Formula; System; Method; Remark; Transition level above valence band of monolayer WS2 (+2/0) [eV]; Transition level below conduction band of monolayer WS2 (+2/0) [eV]; Transition level above valence band of amorphous HfO2 (+2/0) [eV]; Transition level below conduction band of amorphous HfO2 (+2/0) [eV]
S at the O site near the interface of a-HfO₂ on ML WS₂; 3-coordinated site (all Hf) in amorphous HfO₂, 1.3 Å away from interface 1; HSE06+D3(BJ); "one site in one model; includes a wider rearrangement of the stack; this method missed its lab check"; 0.66; 1.41; 1.93; 3.63